DFT results

CoPt3Cu2 (P3m1) | revPBE | mean density of states in a window of roughly ±0.2 eV centred on E$_F$ 0.715 states/eV per atom | DOS spin polarization near E$_F$ -41.74 % | maximum spin magnetic moment on a single atom 1.872 μ_B
TaSe2, sheet | GGA-PBEsol | mean density of states in a window of roughly ±0.2 eV centred on E$_F$ 0.790 states/eV per atom | average two-dimensional elastic modulus E$_{2D}$ 91.21 N/m
CoNiPt$_2$ (#8), under uniaxial strain of -1.5% in the [100] direction, other dimensions fixed | GGA-PBE | mean density of states in a window of roughly ±0.2 eV centred on E$_F$ 1.160 states/eV per atom | mean magnitude of the group velocity on the Fermi surface 2.863 10⁵ m/s | DOS spin polarization near E$_F$ -54.23 % | maximum spin magnetic moment on a single atom 1.845 μ_B
HfNTi (#65), +2.4% [010] uniaxial strain | GGA-PBEsol | mean density of states in a window of roughly ±0.2 eV centred on E$_F$ 0.473 states/eV per atom | energy relative to the unstrained structure 8.996 meV/atom | uniaxial stress (tension positive) 8.525 GPa
orthorhombic tungsten monophosphide, under uniaxial strain of +1% in the [100] direction, other dimensions fixed | LDA | mean density of states in a window of roughly ±0.2 eV centred on E$_F$ 0.436 states/eV per atom
N$_3$W$_2$Zr (#139), lattice fixed to that of ZrV$_2$N$_3$ | GGA-PBE | mean density of states in a window of roughly ±0.2 eV centred on E$_F$ 0.477 states/eV per atom
Al$_3$As$_3$P$_2$Sb$_2$ (#160) | GGA-PBE | mean density of states in a window of roughly ±0.2 eV centred on E$_F$ 0.244 states/eV per atom
PdPtW$_6$ (#123) | r²SCAN | mean density of states in a window of roughly ±0.2 eV centred on E$_F$ 0.720 states/eV per atom
AuPb$_4$ (#68) | TPSS | mean density of states in a window of roughly ±0.2 eV centred on E$_F$ 0.517 states/eV per atom
CuSbTe2 (R3m) | AM05 | mean density of states in a window of roughly ±0.2 eV centred on E$_F$ 0.350 states/eV per atom | mean magnitude of the group velocity on the Fermi surface 3.604 10⁵ m/s
Ti2HfCN2 (P3m1), +2% biaxial strain in the (0001) plane, other dimensions held | WC | mean density of states in a window of roughly ±0.2 eV centred on E$_F$ 0.380 states/eV per atom
AsInPt$_5$ (#123), +2% (100) biaxial strain | GGA-PBE | mean density of states in a window of roughly ±0.2 eV centred on E$_F$ 0.231 states/eV per atom | energy relative to the unstrained structure 7.524 meV/atom | mean biaxial stress (tension positive) 3.313 GPa